Calculated properties

1. breithauptite (NiSb): r2SCAN net spin moment 0.00 μB/atom
2. monoclinic Sc<sub>6</sub>MnNi (space group P2<sub>1</sub>/m, #11): r2SCAN net spin moment 0.01 μB/atom
3. tetragonal BaInAlSi (space group I4<sub>1</sub>, #80): r2SCAN net spin moment 0.00 μB/atom
4. tetragonal NaMnAs (space group P4/nmm, #129): r²SCAN+rVV10 net spin moment 0.00 μB/atom
5. Mn5TeCl9 (space group P-3m1): r²SCAN+rVV10 (remark: the magnetic order is undecided) net spin moment 0.27 μB/atom
6. orthorhombic MnSi<sub>2</sub>B<sub>12</sub> (space group Pnma, #62): r2SCAN net spin moment 0.00 μB/atom
7. cubic Co<sub>3</sub>Ge (space group Fm-3m, #225): r2SCAN net spin moment 1.11 μB/atom
8. monoclinic CaAs<sub>2</sub> (space group C2/m, #12): r2SCAN net spin moment 0.00 μB/atom
9. trigonal BeZnSnAs<sub>2</sub>Po (space group P3m1, #156): r²SCAN+rVV10 net spin moment 0.00 μB/atom
10. monoclinic Cr<sub>2</sub>GeTe<sub>3</sub> (space group P2<sub>1</sub>/m, #11): r²SCAN+rVV10 (remark: the magnetic order is undecided) net spin moment 1.05 μB/atom
11. tetragonal K<sub>8</sub>Os<sub>3</sub>TaNb<sub>4</sub>O<sub>24</sub> (space group P4/mmm, #123): r2SCAN net spin moment 0.00 μB/atom
12. orthorhombic ThMnAlGe (space group Cmcm, #63): r2SCAN net spin moment 0.00 μB/atom